With r2SCAN meta-GGA, we obtain for Ga5RhLa in P4/mmm, no. 123 a d_NN(Rh–Ga) of 2.56 Å and a d_NN(La–Ga) of 3.11 Å. With r2SCAN+U, we obtain for CoMgLiF6 in P42nm, no. 102 a d_NN(Co–F) of 1.88 Å, a d_NN(Mg–F) of 1.96 Å and a d_NN(Li–F) of 1.98 Å. With r2SCAN+rVV10, we obtain for RbN2H6Cl in Ibam, no. 72 a d_NN(N–H) of 1.02 Å, a d_NN(H–Cl) of 2.43 Å and a d_NN(Rb–N) of 3.15 Å. With r2SCAN meta-GGA, we obtain for La5Sn3Cl in P63/mcm a d_NN(La–Cl) of 3.08 Å and a d_NN(La–Sn) of 3.31 Å. With r2SCAN meta-GGA, we obtain for Ca2ScAg3 in P4/mmm a d_NN(Sc–Ag) of 2.94 Å and a d_NN(Ca–Ag) of 3.18 Å. With r2SCAN meta-GGA, we obtain for Bi3Zn2Ta3O14 in R-3m a d_NN(Zn–O) of 1.86 Å, a d_NN(Ta–O) of 1.97 Å and a d_NN(Bi–O) of 2.40 Å. With r2SCAN+rVV10, we obtain for Tl3SbSe3 in P213, no. 198 a d_NN(Sb–Se) of 2.59 Å and a d_NN(Tl–Se) of 3.12 Å. With r2SCAN meta-GGA, we obtain for ScHgTlF6 in P312, no. 149 a d_NN(Sc–F) of 2.03 Å, a d_NN(Hg–F) of 2.31 Å and a d_NN(Tl–F) of 2.79 Å. With r2SCAN+rVV10, we obtain for Ba6P2SBr2 in C2/m a d_NN(Ba–P) of 3.15 Å, a d_NN(Ba–S) of 3.17 Å and a d_NN(Ba–Br) of 3.40 Å. With r2SCAN meta-GGA, we obtain for Al4NiSc5 in P4/mmm, no. 123 a d_NN(Sc–Ni) of 2.76 Å and a d_NN(Sc–Al) of 2.91 Å. With r2SCAN meta-GGA, we obtain for Zn3Pd4Ti in I4/mmm, no. 139 a d_NN(Pd–Zn) of 2.66 Å and a d_NN(Ti–Pd) of 2.67 Å. Calculations on Mn3Cu3O8 in R-3m, no. 166 with r2SCAN+U yield a d_NN(Mn–O) of 1.95 Å and a d_NN(Cu–O) of 1.97 Å. Calculations on CuGd2RbSe4 in Cmcm, no. 63 with r2SCAN+rVV10 yield a d_NN(Cu–Se) of 2.45 Å, a d_NN(Gd–Se) of 2.84 Å and a d_NN(Rb–Se) of 3.29 Å. Calculations on Mg4ScCa3 in P4/mmm, no. 123 with r2SCAN meta-GGA yield a d_NN(Sc–Mg) of 3.16 Å and a d_NN(Ca–Mg) of 3.42 Å. Calculations on Na2Rb2SeS in P4mm, no. 99 with r2SCAN+rVV10 yield a d_NN(Na–S) of 2.82 Å, a d_NN(Na–Se) of 2.89 Å, a d_NN(Rb–S) of 3.36 Å and a d_NN(Rb–Se) of 3.42 Å. Calculations on Y6CaS8 in Fm-3m, no. 225 with r2SCAN meta-GGA yield a d_NN(Y–S) of 2.76 Å and a d_NN(Ca–S) of 2.77 Å. Calculations on AuPt2Sr5 in I4/mcm, no. 140 with r2SCAN meta-GGA yield a NN Pt–Pt separation of 2.81 Å, a d_NN(Sr–Pt) of 3.14 Å and a d_NN(Sr–Au) of 3.47 Å. With r2SCAN meta-GGA, we obtain for InPd5Mn4 in Pmmm, no. 47 a d_NN(Mn–Pd) of 2.71 Å and a d_NN(Pd–In) of 2.82 Å. Calculations on KH3F4 in R-3c with r2SCAN meta-GGA yield a d_NN(H–F) of 0.98 Å and a d_NN(K–F) of 2.70 Å. With r2SCAN+U, we obtain for MoZnBaF7 in P21/c, no. 14 a d_NN(Zn–F) of 1.92 Å, a d_NN(Mo–F) of 2.03 Å and a d_NN(Ba–F) of 2.64 Å. Calculations on Bi2CuS4 in Pnma with r2SCAN+rVV10 yield a d_NN(Cu–S) of 2.15 Å and a d_NN(Bi–S) of 2.71 Å. With r2SCAN+rVV10, we obtain for C16H18ClNO in P-1, no. 2 a d_NN(H–N) of 1.03 Å, a d_NN(C–H) of 1.08 Å, a d_NN(C–O) of 1.23 Å, a NN C–C separation of 1.34 Å and a d_NN(C–Cl) of 1.76 Å. Calculations on CuP2S6 in C2/c with r2SCAN meta-GGA yield a d_NN(P–S) of 2.00 Å and a d_NN(Cu–S) of 2.27 Å. With r2SCAN+U+rVV10, we obtain for C14H20MnN2O14 in P-1 a d_NN(H–O) of 0.97 Å, a d_NN(H–C) of 1.08 Å, a d_NN(N–O) of 1.22 Å, a d_NN(C–O) of 1.25 Å, a NN C–C separation of 1.38 Å and a d_NN(Mn–O) of 2.17 Å. Calculations on In2SbAs in P-4m2, no. 115 with r2SCAN+rVV10 yield a d_NN(In–As) of 2.67 Å and a d_NN(In–Sb) of 2.79 Å. With r2SCAN meta-GGA, we obtain for Al3RhSc4 in P4/mmm, no. 123 a d_NN(Sc–Rh) of 2.80 Å and a d_NN(Sc–Al) of 2.91 Å. With r2SCAN meta-GGA, we obtain for Tl2Ag2TeS4 in C2/m a d_NN(Ag–S) of 2.54 Å, a d_NN(Te–S) of 2.72 Å and a d_NN(Tl–S) of 3.15 Å. Calculations on Fe2Cs4O5 in C2/c, no. 15 with r2SCAN+U yield a d_NN(Fe–O) of 1.83 Å and a d_NN(Cs–O) of 2.88 Å. Calculations on Y2Rh3PtIn2 in P3m1 with r2SCAN meta-GGA yield a d_NN(Rh–In) of 2.70 Å, a d_NN(Pt–In) of 2.74 Å, a d_NN(Y–Rh) of 2.96 Å and a d_NN(Y–Pt) of 2.97 Å. With r2SCAN meta-GGA, we obtain for Al4CuNi5 in P4/mmm, no. 123 a d_NN(Ni–Al) of 2.43 Å and a d_NN(Ni–Cu) of 2.45 Å. Calculations on Zn6CuPt3 in P21/m, no. 11 with r2SCAN meta-GGA yield a d_NN(Cu–Zn) of 2.55 Å and a d_NN(Pt–Zn) of 2.57 Å. With r2SCAN meta-GGA, we obtain for TlSbS2O8 in P-3, no. 147 a d_NN(S–O) of 1.45 Å, a d_NN(Sb–O) of 2.29 Å and a d_NN(Tl–O) of 3.04 Å.